Computed values

| Formula | Symmetry | System | Method | Lattice strain perpendicular to the (001) planes [%] |
|---|---|---|---|---|
| Ga₆InAlN₈ | P4̄2m, tetragonal | -1% biaxial strain parallel to (001) | PBEsol | 1.139 |
| TaGeSi | I4mm | -0.75% biaxial strain in the (001) plane | PBE | 0.355 |